Simulation summary

[AM05] Hf2Nb (space group P-3m1), at 1 GPa: calculated Eg = 0.00 eV
[DFT-HSE06] Na2O (space group Pn-3m): calculated Eg = 1.81 eV